First-principles data

crystal; case; theory; remark; work function Φ [eV]
NbSSe; sheet; r2SCAN; doubtful; 5.99
MoReO6; sheet, using the WMoO6 cell parameters; LDA; doubtful; 6.35
VWSe2Te2; sheet, ε = +6% along the shortest lattice translation, zero transverse strain; r2SCAN+rVV10; doubtful; 4.97
TiSTe; sheet, biaxial strain ε_∥ = -1%; RPBE; doubtful; 5.04
TaSe2; sheet; PBE; -; 5.36
Hf3S2Se2Te2; sheet, biaxial strain ε_∥ = -1%; r2SCAN; -; 4.87
VTiTe4; sheet; LDA; -; 5.01
C; sheet, +4.8% uniaxial strain in its plane, at right angles to a shortest lattice vector; PBEsol; doubtful; 4.46
Si; sheet; PBEsol; -; 4.65
MoNbS3Se; sheet, uniaxially strained by +0.75% along a shortest lattice vector; r2SCAN+rVV10; doubtful; 6.14
ZrSnSSe3; sheet, +1.2% uniaxial strain along a shortest lattice vector; rSCAN; -; 6.31
WTe2; sheet; PBEsol; -; 4.47
TaWS3Se; sheet, +2% uniaxial strain in its plane, at right angles to a shortest lattice vector; PBE; doubtful; 5.64
WNbS4; sheet, biaxial strain ε_∥ = +3.6%; RPBE; -; 5.89
TaZrSe4; sheet, biaxial strain ε_∥ = +3.2%; PBE; -; 4.95
SnZrSe4; sheet; PBE; -; 5.88
TiSeTe; sheet; HSE06; doubtful: this k-mesh is coarse for a metal; 4.70
MoHfSe4; sheet; PBE; -; 5.62
TaWS2Se2; sheet, +1.5% biaxial strain in its plane; PBEsol; doubtful; 5.79
CrSe2; sheet; HSE06; doubtful: this k-mesh is coarse for a metal; 6.68
CoVS2Br2; sheet, +1.5% biaxial strain in its plane; LDA; doubtful; 5.21
HfSTe; sheet, biaxial strain ε_∥ = -1.2%; PBE; -; 4.59
MoSe2; sheet; r2SCAN; -; 4.68
IrAsI; sheet; r2SCAN; doubtful; 4.39